Au3Ag8 in C2/m by EAM (force field) (remark: without LO-TO splitting) => highest zone-center phonon 168 cm-1
monoclinic ordered Sn0.25Ge0.75S0.5Te0.125Se0.375 in Cm by DFT (PBEsol) => formation energy -0.28 eV/atom
tetragonal cesium nickel chloride (Cs2NiCl5) in I4mm by WC (remark: doubtful: it includes the strain energy of another functional's geometry) => formation energy -1.35 eV/atom
Sc2SiTe in R-3m, (10-10) surface, 3.4 Å film by PET-MAD-S 1.6 (machine-learned potential) => surface energy 1.29 J/m2
hexagonal manganese zinc carbide (Mn3ZnC2) in P6_3/mmc, neutral manganese monovacancy (3-fold site), 48-atom supercell, referenced to the pure elements by hybrid DFT (HSE06) (remark: doubtful: it includes the strain energy of another functional's geometry) => formation energy 2.32 eV
orthorhombic Al2B3As3Sb2 in Imm2, (010) surface, 7.5 Å thick film by rev-vdW-DF2 (remark: doubtful: the cells may differ in a second way, such as a distortion that only some of them made, so their differences needn't come from the stated change) => density of states within about 0.2 eV of the Fermi level 0.191 states/eV per atom
cubic tin telluride (SnTe2) in Pa-3, (110) surface, 7.9 Å thick film by DFT (PBEsol) (remark: doubtful: the gap is so narrow that the bands may be crossed or inverted) => calculated smallest direct gap 0.307 eV
monoclinic Hf-Zr-Zn-In compound Hf2Zr2Zn2In5 in Pm by r²SCAN+SOC => density of states within about 0.4 eV of the Fermi level 0.378 states/eV per atom, energy of mixing from Zr4Zn2In5 and Hf4Zn2In5 in the P2/m structure 0.238 meV/atom
tetragonal lanthanum tin selenide (La4SnSe3) in I4/mmm, antimony substitutional on tin, 1-in-4 replacement by DFT (PBEsol) => substitution energy -0.81 eV
cubic yttrium iridium germanide (Y4Ir7Ge6) in Im-3m, neutral antisite iridium on the yttrium sublattice, supercell size: 34 atoms by HISS => density of states within about 0.4 eV of the Fermi level 0.310 states/eV per atom
rhombohedral magnesium hafnium oxide (MgHfO3) in R-3, (10-11) surface, 17.5 Å thick film by DFT (LDA) (remark: doubtful: it includes the strain energy of another functional's geometry) => surface energy 1.73 J/m2
ZrTiTe4 in P2/m, Ni substituting for Ti, 1 in 4 by DFT (r2SCAN) => density of states within about 0.4 eV of the Fermi level 0.451 states/eV per atom
tetragonal francium platinum hydride (Fr2PtH4) in I4/mmm, neutral francium monovacancy, supercell size: 28 atoms by hybrid DFT (HSE06) => calculated widest gap near the Fermi level 3.024 eV, calculated gap between filled and empty levels 0.000 eV, net spin moment of the cell 1 μB, largest spin moment on one atom 0.112 μB
monoclinic europium lanthanum iodide (EuLaI4) in C2/c by DFT (r2SCAN) => spin polarisation near the Fermi level 25.95 %, largest spin moment on one atom 6.995 μB
hexagonal V2SiN2S2 in P-6m2, (11-20) surface, 4.5 Å thick film by PET-MAD-S 1.6 (machine-learned potential) => surface energy 1.70 J/m2
hexagonal Ir in P6_3/mmc, (0001) surface, 15.5 Å thick film by optPBE-vdW => density of states within about 0.2 eV of the Fermi level 1.281 states/eV per atom